First-principles data

monoclinic ZrTe3 (10-1) grown on cubic AlP (110) was studied in r2SCAN+rVV10, where its shortest distance across equals 2.57 Å and its interface dipole equals -0.408 eV.
Within r2SCAN+rVV10, Fm-3m Al(111) on P63/mmc Ti3Al(0001), fit 2 is found to have a work of separation of 3.26 J/m², a shortest distance across of 2.55 Å and a contact potential of -0.322 eV.
Within r2SCAN+rVV10, P63/mmc C(0001) on P63/mmc Li3P(0001) (remark: this method failed a lab check: work of separation) is found to have a work of separation of 0.339 J/m².
monolayer MgCl2 stacked on monolayer PtSe2 was studied in r2SCAN+rVV10, where its binding energy equals 10.4 meV/Å², its spacing equals 3.43 Å and its interface dipole equals -0.158 eV.
Within r2SCAN+rVV10, tetragonal LuNiBC [P4/nmm] is found to have a volume of 11.2 Å³ per atom.
Within DFT-r2SCAN, monoclinic Sc3ReO [C2/m] is found to have a work of adhesion to Mg(0001) by r2SCAN of 1.01 J/m², an energy of the interface with Mg(0001) by r2SCAN of 0.91 J/m² and a wetting ratio with Mg(0001) by r2SCAN of 0.828.
Within r2SCAN+rVV10 with HSE06 band edges, an orthorhombic CaSc2O4 (100)/rhombohedral MoS2 (0001) stack is found to have a valence offset (film less substrate) of -0.177 eV and a conduction offset (film less substrate) of 3.61 eV.
Within r2SCAN+rVV10 with HSE06 band edges, monolayer MgBr2 stacked on monolayer WTe2 is found to have an electron barrier from the lower sheet into the upper of 1.37 eV.
Within r2SCAN+rVV10, P212121 BaGeO3(001) on R-3m Sb2Te3(0001) is found to have a work of separation of 0.279 J/m², a shortest distance across of 3.01 Å and an interface dipole of -0.305 eV.
trigonal HfS2 (0001) grown on tetragonal InPS4 (100) was studied in r2SCAN+rVV10, where its work of separation equals 0.145 J/m², its shortest distance across equals 3.33 Å and its interface dipole equals 0.0905 eV.
Within r2SCAN+rVV10, cubic BaMoO3 (100) grown on cubic TaN (100) is found to have a work of separation of 2.00 J/m², a shortest distance across of 2.06 Å and a contact potential of -0.0295 eV.
cubic NaF (100) grown on orthorhombic Na2PtO2 (010) was studied in r2SCAN+rVV10, where its work of separation equals 0.815 J/m², its shortest distance across equals 2.29 Å and its interface dipole equals -0.802 eV.
P63/mmc Ru(0001) on Fm-3m PmPo(100) was studied in r2SCAN+rVV10, where its work of separation equals 2.23 J/m², its shortest distance across equals 2.65 Å and its contact potential equals 1.79 eV.
cubic Ir (110) grown on cubic RuAl (110), fit 3 was studied in r2SCAN+rVV10, where its work of separation equals 5.12 J/m², its shortest distance across equals 2.41 Å and its contact potential equals 0.509 eV.
Within r2SCAN+rVV10 with HSE06 band edges, R3c BaB2O4(11-20) on C2/m Ga2O3(100) is found to have a valence offset (film less substrate) of 0.315 eV and a conduction offset (film less substrate) of 2.87 eV.
NaCl-type KH (100) grown on cubic CaF2 (111) was studied in r2SCAN+rVV10, where its work of separation equals 0.216 J/m², its shortest distance across equals 2.73 Å and its interface dipole equals -0.394 eV.
Within r2SCAN+rVV10, bcc Cr (100) grown on cubic LaTe (100) is found to have a work of separation of 1.48 J/m², a shortest distance across of 2.86 Å and a contact potential of 1.04 eV.
Within r2SCAN+rVV10, Fm-3m SrSe(100) on P4/nmm LaOF(100), fit 2 is found to have a work of separation of 0.539 J/m², a shortest distance across of 2.42 Å and an interface dipole of 1.10 eV.
Fm-3m Al(100) on R-3m PtTe(0001) was studied in r2SCAN+rVV10, where its work of separation equals 0.811 J/m², its shortest distance across equals 2.76 Å and its contact potential equals -0.361 eV.
Within r2SCAN+rVV10, MgAsSe3 (2L) is found to have a normal stiffness of 44.6 GPa/nm, a shear stiffness of 14.1 GPa/nm and a gap between the layers' outermost nuclei of 3.30 Å.
Within DFT-r2SCAN, double perovskite Ba2YSbO6 is found to have a volume of 15.0 Å³ per atom.
Within r2SCAN+rVV10 with HSE06 band edges, Pt(111) on HfSiO4(100) (zircon structure) is found to have an electron barrier of 3.47 eV.
Within r2SCAN+rVV10 with HSE06 band edges, a trigonal CaMg2As2 (0001)/vacancy-ordered double perovskite Cs2ZrCl6 (111) stack is found to have a valence offset (film less substrate) of 4.52 eV and a conduction offset (film less substrate) of 1.44 eV.
Within r2SCAN+rVV10, bilayer AlS (remark: this method failed a lab check: work of separation) is found to have a work of separation of 0.228 J/m².